First-principles data

DFT-r2SCAN gives Cm2O3 (P-3m1) a hole mass (in the ab plane) of 3.4 m_e and a hole mass (along c) of 3.6 m_e. In the lab, Gd2O3 (Ia-3) shows a formation enthalpy of -1817 kJ/mol. DFT-r2SCAN predicts that Gd2O3 (R-3c) has a formation energy of -3.67 eV/atom. DFT-r2SCAN gives PtAuZn (Amm2) a calculated band gap of 0.00 eV. DFT-r2SCAN predicts that SrMgRu2O8 (P-3m1) has a mean spins with what they induce (Ru) of 2 μB. DFT-r2SCAN predicts that SmPtSn (P-62m) has an absorption of a small sphere in water (400 to 700 nm) of 12 μm²/μm³ and an absorption of a small sphere in water (700 to 1350 nm) of 3.1 μm²/μm³. DFT-r2SCAN predicts that Ca5PaN5 (C2/m) has a formation energy of -1.31 eV/atom. r²SCAN+rVV10 gives Eu3TaAs3O (Pnma) a formation energy of -1.71 eV/atom. DFT-r2SCAN gives Li5AlSi2O8 (C2) a mean Bader charge (Li) of 0.90 e, a mean Bader charge (Al) of 2.57 e, a mean Bader charge (Si) of 3.31 e and a mean Bader charge (O) of -1.71 e. DFT-r2SCAN predicts that Ti3Cu4Al2 (P-3m1) has a formation energy of -0.29 eV/atom. DFT-r2SCAN gives Li3Mg2SbS6 (C2/m) a mean Bader charge (Li) of 0.90 e, a mean Bader charge (Mg) of 1.70 e, a mean Bader charge (Sb) of 1.80 e and a mean Bader charge (S) of -1.32 e. DFT-r2SCAN predicts that Y5Pt2O12 (C2/m) has an electrons per atom (filled shells, Y 4d) of 1.1, a band centre from the Fermi level (filled shells, Y 4d) of -2.69 eV, an electrons per atom (filled shells, Pt 5d) of 7.5, a band centre from the Fermi level (filled shells, Pt 5d) of -4.24 eV, an electrons per atom (filled shells, O 2p) of 4.9 and a band centre from the Fermi level (filled shells, O 2p) of -2.65 eV. DFT-r2SCAN predicts that MgCu3 (Pm-3m) has a wavelength (dip in reflectance) of 500 nm and a reflectance (dip in reflectance) of 46 %.